DFT results

Task: estimate the LAK on r2SCAN geometries result for an O atom (neighbours Ga at 1.86 Å (which has 3 O), Zn at 2.02 Å (4 O), Zn at 2.07 Å (4 O), Zn at 2.10 Å (4 O); 2.69 Å from the defect) at an O vacancy (charge +1; the missing O was bonded to 2 Ga and 1 Zn; nearest metals Ga at 1.8 Å, Ga at 2.0 Å, Zn at 2.6 Å, Zn at 3.0 Å and Zn at 3.4 Å) in gallium zinc oxide (amorphous, 1 Ga per 5 Zn) (remark: not checked against measurements; a learned potential made the glass; this form is never the stable one in HSE06).
Answer: isotropic component of the ¹⁷O hyperfine tensor -33.9 MHz, smallest-magnitude principal value of the ¹⁷O hyperfine tensor -24.1 MHz, ¹⁷O HFC tensor principal value of intermediate magnitude -24.3 MHz and oxygen-17 principal hyperfine parameter A of largest magnitude -53.4 MHz

Q: What does DFT-r2SCAN give for platinum dialuminide (PtAl2) (Fm-3m, No. 225) (fluorite structure, uniaxial tension along [110], all other stress components relaxed) (remark: past the first instability in r2SCAN)?
A: The bond distance r_Pt–Al (bond with the largest elongation, ε_tensile = 20%) is 2.839 Å, the bond distance r_Pt–Al (bond with the largest elongation, ε_tensile = 21.2%) is 2.861 Å and the bond distance r_Pt–Al (bond with the largest elongation, ε_tensile = 21.9%) is 2.873 Å.

Task: estimate the LAK with a full core hole on r2SCAN geometries result for an O atom (neighbours Zn at 1.97 Å (which has 4 O), Zn at 1.97 Å (4 O), In at 2.08 Å (5 O), Zn at 2.19 Å (5 O)) in a-InGaZnO (In:Ga:Zn = 5:1:6) (quenched sample no. 2, free of defects, convolved with a 1 eV broadening function, energies calibrated on the observed peak of ZnO) (remark: not checked against measurements; a learned potential made the glass).
Answer: absolute height of the 1st of 4 peaks in the oxygen K-edge absorption spectrum 0.83 Mb, σ_peak (O K-edge, 2nd of 4 peaks) 0.86 Mb, σ_abs at the 3rd of 4 O K-edge peaks 0.51 Mb and peak absorption cross section σ_peak at the oxygen K edge (4th peak out of 4) 0.35 Mb

Q: What does rev-vdW-DF2 give for the reaction MoOCl4* + H* → MoOCl3* + HCl* on Si-terminated Mo3Si(110) (remark: this method puts whole depositions too far uphill)?
A: The reaction energy for separately adsorbed reactants and products is 0.41 eV.